{"formula": "rhombohedral Sn2O3", "sg": "#148", "case": "C atom occupying an O lattice site", "xc": "r²SCAN+rVV10 with HSE06 band edges", "(2-/1-) level relative to the valence band maximum [eV]": 1.68, "(2-/1-) level's depth below the conduction band minimum [eV]": 1.54}
{"formula": "α-Ta3Ge (110)", "case": "top layer Ta, then Ta, Ta and Ge", "xc": "r²SCAN", "work function Φ [eV]": 3.9}
{"formula": "tetragonal Ga2GeSe (101)", "sg": "#122", "case": "top layer half a plane of Ga, then Ge, from the bulk band edges", "xc": "HSE06", "E_vac − E_VBM [eV]": 5.0}
{"formula": "tetragonal AgCu2PSe4 (110)", "sg": "#121", "case": "top layer Se, then 2 Cu, from the bulk band edges", "xc": "r²SCAN", "E_vac − E_VBM [eV]": 5.7}
{"formula": "beta-MoB2", "sg": "R-3m", "case": "B migration by the vacancy mechanism, path: the easiest that leads in all three directions", "xc": "r²SCAN on a learned potential's paths", "3D migration barrier [eV]": 6.54}
{"formula": "cubic Y3InO (111)", "sg": "#221", "case": "top layer half a plane of O, then Y3In", "xc": "r²SCAN", "surface energy [J m-2]": 1.1}
{"formula": "NbNixCr1−xP (x = 0.25)", "sg": "#62", "case": "configurationally random alloy", "xc": "r²SCAN", "formation enthalpy [eV atom⁻¹]": -0.8}
{"formula": "diamond cubic Si", "case": "N–vacancy pair", "xc": "HSE06", "E_bind for N_Si^1+ + V_Si^0 ⇌ (N_Si-V_Si)^1+ (positive if bound) [eV]": 2.15, "E_bind for N_Si^0 + V_Si^0 ⇌ (N_Si-V_Si)^0 (positive if bound) [eV]": 2.42, "E_bind for N_Si^0 + V_Si^1- ⇌ (N_Si-V_Si)^1- (positive if bound) [eV]": 2.35}
{"formula": "zinc-blende GaAs", "sg": "#216", "case": "As monovacancy adjacent to a Sn atom occupying a Ga lattice site", "xc": "HSE06", "remark": "Sn_Ga–v_As can rearrange into a lower defect; v_As can rearrange into a lower defect", "E_bind for Sn_Ga^1+ + V_As^1+ ⇌ (Sn_Ga-V_As)^2+ (positive if bound) [eV]": 0.69, "E_bind for Sn_Ga^1+ + V_As^1- ⇌ (Sn_Ga-V_As)^0 (positive if bound) [eV]": 0.98}
{"formula": "monoclinic MgGa4O7 (40-1)", "sg": "#15", "case": "top layer MgGa4O7, then MgGa4O7", "xc": "r²SCAN", "theoretical E_g(surface) [eV]": 2.07}
{"formula": "monoclinic ZrO2", "sg": "#14", "case": "Ge atom occupying a Zr lattice site adjacent to a Ga atom occupying a Zr lattice site", "xc": "HSE06", "remark": "the host may rearrange around Ga_Zr–Ge_Zr(+1)", "(0/1+) level relative to the valence band maximum [eV]": 0.70, "(0/1+) level's depth below the conduction band minimum [eV]": 4.51}
{"formula": "double perovskite Sr2NdTaO6", "xc": "r²SCAN with HSE06 band edges", "Fermi-level limit for hole doping measured upward from the top of the valence band [eV]": 1.71, "n-type Fermi-level limit below the conduction band edge [eV]": 0.90}
{"formula": "ε-TaN (11-20)", "sg": "#189", "case": "top layer 2 N, then N", "xc": "r²SCAN", "work function Φ [eV]": 5.8, "measured": "TaN (phase not stated): work function 4.3 eV (film, approximate, gate metal)"}
{"formula": "trigonal K2IrF6 (10-10)", "sg": "#164", "case": "top layer KF, then 2 F", "xc": "r²SCAN", "directionally averaged tensile surface stress [N/m]": 0.0}
{"formula": "orthorhombic La2MgO4 (111)", "sg": "#64", "case": "top layer O, then La, La, O and O, from the bulk band edges", "xc": "r²SCAN", "E_vac − E_VBM [eV]": 4.3}
{"formula": "2H-WSe2", "sg": "#194", "case": "Ge atom occupying a Se lattice site, at the chemical potential limit most favorable to the defect", "xc": "r²SCAN+rVV10 with HSE06 band edges", "formation energy (E_F = E_g/2) [eV]": 1.92}
{"formula": "tetragonal SrRhGe3 (101)", "sg": "#107", "case": "top layer half a plane of Sr, then Ge and Rh and, on the other side, top layer half a plane of Sr, then Ge and Ge", "xc": "r²SCAN", "mean surface energy γ [J m-2]": 1.01, "average tensile surface stress (τ_11 + τ_22)/2 [N/m]": 1.4}
{"formula": "rhombohedral CdZn4Se5", "sg": "#160", "case": "Se on the Cd site", "xc": "r²SCAN with HSE06 band edges", "full width at half maximum of the emission band at room temperature for hole capture at charge -2 [eV]": 0.34}
{"formula": "monoclinic Sr2CaI6", "sg": "#12", "xc": "r²SCAN+rVV10", "monolayer EA [eV]": 2.60, "layer thickness z_max − z_min from atomic coordinates [Å]": 3.68, "layer strain upon isolation from the bulk [%]": -0.2, "layer-to-layer distance in the crystal [Å]": 6.98, "nearest atom-pair distance across the interlayer gap [Å]": 4.26}
{"formula": "Cs2ZrF6", "sg": "P-3m1", "case": "Al on Zr's site, in the growth that favours it most", "xc": "r²SCAN with HSE06 band edges", "remark": "further charges may be stable", "formation energy (E_F = E_g/2) [eV]": -0.72}
{"formula": "tetragonal MnFeSe2", "sg": "#115", "xc": "r²SCAN+rVV10", "exfoliation energy [meV Å⁻²]": 18.9, "E_exf per atom [meV atom⁻¹]": 75, "monolayer ionization energy [eV]": 5.41, "monolayer EA [eV]": 4.79, "layer thickness z_max − z_min from atomic coordinates [Å]": 3.00}
{"formula": "SrZrxHf1−xO3 (x = 0.625)", "sg": "#62", "case": "configurationally random alloy", "xc": "r²SCAN", "formation enthalpy [eV atom⁻¹]": -3.6}
{"formula": "TiNbGaC", "sg": "P-6m2", "case": "(0001) surface, ending in Ga over Ti", "xc": "r²SCAN", "work function Φ [eV]": 4.3}
{"formula": "2H-AlN", "case": "Al monovacancy adjacent to a Mg atom occupying an Al lattice site", "xc": "r²SCAN", "remark": "Mg_Al–v_Al(-4) may not be converged; Mg_Al–v_Al can rearrange into a lower defect", "lowest energy found relative to the nearest-neighbour configuration for defects 4.37 Å apart in charge state -4 [eV]": -0.35}
{"formula": "orthorhombic TiNbSn (021)", "sg": "#63", "case": "top layer Sn, then Nb", "xc": "r²SCAN", "directionally averaged tensile surface stress [N/m]": 1.4}
{"formula": "powellite (CaMoO4)", "case": "(101) facet, top layer CaO, then O", "xc": "r²SCAN", "theoretical E_g(surface) [eV]": 3.80}
{"formula": "Y3Rh2AgIn3", "sg": "P-62m", "case": "(11-20) surface, ending in In over 2 Y", "xc": "r²SCAN", "work function Φ [eV]": 3.4}
{"formula": "orthorhombic CdZn3O4", "sg": "#31", "case": "self-trapped hole polaron", "xc": "r²SCAN", "remark": "no self-trapped carrier was found", "polaron binding energy [eV]": 0.00}
{"formula": "beta-RbNdMo2O8", "case": "H interstitial, at the chemical potential limit most favorable to the defect", "xc": "r²SCAN with HSE06 band edges", "formation energy (E_F = E_g/2) [eV]": 0.41}
{"formula": "monoclinic AgCuBr2", "sg": "#8", "xc": "r²SCAN+rVV10", "layer-to-layer distance in the crystal [Å]": 6.87, "nearest atom-pair distance across the interlayer gap [Å]": 3.74}
{"formula": "triclinic RuSi4P4", "sg": "#1", "xc": "r²SCAN", "formation enthalpy [eV atom⁻¹]": -0.4}
{"formula": "alpha-quartz GeO2", "sg": "P3121", "case": "P on Ge's site next to a vacancy of O", "xc": "HSE06", "remark": "P_Ge–v_O(+3) has rearranged away from the named sites; P_Ge–v_O(+3) may not be converged", "metastable (2+/3+) level relative to the valence band maximum [eV]": 3.39, "metastable (2+/3+) level's depth below the conduction band minimum [eV]": 2.08}